Formula; Space group; Case; Functional; Remark; Result
MgBe3Te4; Pmc2_1, orthorhombic; -; r²SCAN+rVV10; -; formation energy -0.56 eV atom⁻¹
Ni3Pt2; P-1; (101) surface; r2SCAN; -; workfunction 4.72 eV
Ta5Ru14Sn9; I4/mmm, tetragonal; -; r2SCAN; -; cell volume per atom 16.2 A^3/atom
CsMo6S12; P-1, triclinic; -; r2SCAN; -; net magnetic moment μ 0.00 μ_B/atom
YZn2; Imma, orthorhombic; -; r2SCAN; -; cell volume per atom 19.7 A^3/atom
Ni5Pt3; Immm, orthorhombic; -; r2SCAN; -; "crystal density 14.58 g cm⁻³; signed distance to the hull of all other phases (positive above) 6 meV atom⁻¹; crystal binding energy relative to isolated atoms 5.14 eV atom⁻¹; D(E_F) 1.02 per eV per atom"
(0001) MoSi2N4 surface; P6_3/mmc, hexagonal; -; r²SCAN+rVV10; -; IP 5.40 eV
PbCrO4; I4_1/amd, tetragonal; phosphorus-on-chromium substitution; the study of a defect (r²SCAN, against HSE06's band edges, with one trapped carrier's self-interaction removed); -; energy of formation of the defect with the Fermi energy at the gap centre, in the growth limit that favours it 1.03 eV
Fe7Al3B8; P6/mmm, hexagonal; -; r2SCAN; -; formation energy -0.24 eV atom⁻¹
FeAsO3; R-3; -; r²SCAN+U; -; cell volume per atom 14.2 A^3/atom
Ba2Nb2O5N; P4/mmm, tetragonal; -; PBEsol; -; formation energy -2.69 eV atom⁻¹
CsCu2Sb; C2/m; -; r²SCAN+rVV10; the magnetic order is undecided; "maximum local magnetic moment 0.03 μ_B; magnetisation μ_0M 0.02 T; Fermi-level spin polarization magnitude 27 %"